Na8SeS3 (Pm-3m); DFT-LDA (remark: doubtful: it includes the strain energy of another functional's geometry); energy of mixing from Na2S and Na2Se in the Fm-3m structure: 3.201 meV/atom
Na8SSe3 (#221); HSE06 hybrid DFT (remark: doubtful: it includes the strain energy of another functional's geometry); energy of mixing from Na2S and Na2Se in the Fm-3m structure: 3.311 meV/atom